First-principles data

## Mn1 Sn1 Te4 Tl2 (space group I$\bar{4}$2m, No. 121)
r2SCAN+rVV10 results
rms vibrational amplitude of thallium in the c direction at 298 K: 0.183 Å
u$_{rms}$,⊥c(Tl, 298 K): 0.211 Å
rms vibrational amplitude of manganese in the c direction at 298 K: 0.117 Å
u$_{rms}$,⊥c(Mn, 298 K): 0.165 Å
rms vibrational amplitude of tin in the c direction at 298 K: 0.110 Å
u$_{rms}$,⊥c(Sn, 298 K): 0.138 Å

## Ga4SnS7 (space group Pc), electrons
r2SCAN + SOC results
peak thermoelectric power factor per relaxation time at room temperature: 5.7 ×10¹⁰ W/(m K² s)
peak thermoelectric power factor per relaxation time at 600 K: 16 ×10¹⁰ W/(m K² s)
peak thermoelectric power factor per relaxation time at 900 K: 24 ×10¹⁰ W/(m K² s)